Calculations on Sb at the Te position (Sb_Te) (site 3 of 3) in monoclinic ordered Cd0.8Zn0.2Se0.4Te0.6 in C2 (1 in 9) with r²SCAN+D3(BJ) (remark: doubtful: it includes the strain energy of another functional's geometry) yield a substitution energy of 1.77 eV.
With PET-MAD-S 1.6 (machine-learned potential), we obtain for tetragonal LaCu2GaGe(1 0 0) surface in P4/nmm (6.3 Å film) a surface energy of 1.31 J/m².